compound, space group, case, method, remark, E_form [eV]
tetragonal CuScY, I4mm, "neutral Y-on-Cu antisite (Y_{Cu}), 27-atom cell, from the pure elements", PET-OMat-S (machine-learned potential), -, 1.45
PbSnSSe, P21/m, "neutral Pb interstitial, 32-atom cell, from the pure elements", r2SCAN, doubtful, 2.11
rhombohedral TlYSeTe, R3m, "neutral Y monovacancy (V_{Y}), 28-atom cell, from the pure elements", r2SCAN, -, 7.21
Mg3Y2Si3N8, Pm, "neutral Y interstitial, 32-atom cell, from the pure elements", HSE06, doubtful: it includes the strain energy of another functional's geometry, 2.58